First-principles data

* MoSeTe (Imm2, no. 44), 2D slab, 2-layer: r2SCAN+rVV10 ionization potential 5.16 eV
* Sc5SiS5 (C2/m, no. 12), Hf_Sc defect (site 1 of 3), substituted fraction x = 1/20: PET-MAD-S 1.6 (machine-learned potential) substitutional energy 0.85 eV
* Ti2Rh3, thin (001)-oriented layer, ca. 8 Å thick: MS0 calculated bandgap energy 0.00 eV
* Ga2AlNAs2 (010) (Cm, no. 8), d_slab = 5.6 Å: mBEEF ionization potential 5.56 eV
* Ti5CN4 (001) (I4/mmm, no. 139), d_slab = 10.6 Å: DFT-PBEsol electron work function 2.88 eV
* SnSi5C4Ge2 (Pmm2, no. 25): SCAN+rVV10 D(E) averaged from about 0.4 eV below to about 0.4 eV above E_F 0.108 states/eV per atom
* Zn4S3Te (R3m, no. 160), neutral V_S defect (site 1 of 3), 32-atom simulation cell, with respect to the elemental phases: DFT (LDA) (remark: doubtful: it includes the strain energy of another functional's geometry) E_f 4.31 eV
* Bi5SbS2Te7 (Cm), sheet, 1 layer: HSE06+D3(BJ) ionization potential 5.79 eV